## bare Ru(0001) surface, reaction [C2H5S]* + HfCl4 → Cl* + [C2H5S]HfCl3 at a full inhibitor layer of diethyl sulfide (bound by Et2S → C2H5S* + C2H5*; 2.5 per nm²), in-plane cell area 1.57 nm²
r2SCAN+rVV10 results
remark: not checked against measurements; the separated products may be too high
reaction energy (from the separated reactants to the separated products): 1.19 eV

## the reaction cyclo[C(CH2CH3)(O)CCHCHCHCH]* + O* → cyclo[C(CH2CH3)(O)CCCHCHCH]* + OH* on Mo(321)
optB88-vdW//rev-vdW-DF2 results
remark: not checked against measurements
reaction energy (each species adsorbed separately): 0.09 eV

## methylated amorphous SiO2 (a model of SiOCH), with 2.8 Si-CH3 and 1.4 OH per nm², carrying the product of O-H* + RuCp2 → O-Ru(C5H5)* + CpH, reaction Ru(C5H5)* + H2 → RuH* + CpH, in-plane cell area 1.45 nm²
HSE06-D3(BJ)//r2SCAN+rVV10 results
remark: not checked against measurements; one patch of a glass that a learned potential made; the slab may have a lower form
reaction energy (from the separated reactants to the adsorbed products): -0.07 eV
reaction energy (from the separated reactants to the separated products): 2.79 eV
desorption energy of the gaseous product: 2.86 eV

## NH₂* + O* → NH* + OH* on Al-terminated Al₃Ta(110)
r2SCAN+rVV10//rev-vdW-DF2 results
remark: not checked against measurements
reaction energy (each species adsorbed separately): 0.40 eV

## the reaction CH3NCH2* → CH3NCH* + H* on Rh(111)
RPBE//rev-vdW-DF2 results
remark: not checked against measurements
reaction energy (each species adsorbed separately): -0.23 eV

## CH₂C(CH₂)OH* dissociation to CH₂C(CH₂)O* + H* at the (111) surface of iridium
optB88-vdW//rev-vdW-DF2 results
remark: not checked against measurements
reaction energy (each species adsorbed separately): -0.38 eV